Computed values

r2SCAN+rVV10 predicts that the band of the bend of CH bonded to two C and Ru (mixed with the C-C stretch of CH bonded to two C and Ru; the highest in wavenumber of 5 such; 2 modes per cell) at the reacting site before the step O-Ru(C5H5)* + HCOOH → O-Ru(O2CH)* + CpH (earlier: RuCp2 binds at O-H and loses Cp as CpH) on Q³ α-cristobalite SiO2(101) surface (4.9 SiOH nm⁻²) (1.6 nm² cell) has a contribution of the assigned motion to the band of 56 %.